DFT results

Task: estimate the r2SCAN on HSE06 geometries result for a defect pair of B on the Ga site and F at an interstitial site (B<sub>Ga</sub>–F<sub>i</sub>) in GaN (gallium nitride) (charge 0, spin 1/2, about Cs symmetry, nucleus: Ga with 4 N at 1.92 to 1.95 Å, 1.92 Å from the atom with the most spin) (remark: the isotropic part lacks core polarization; in a test radical the isotropic part was over 25% off the all-electron value).
Answer: A<sub>iso</sub>(⁶⁹Ga) -43.8 MHz and dipolar hyperfine coupling T(⁶⁹Ga) (A∥ = A<sub>iso</sub> + 2T) 2.68 MHz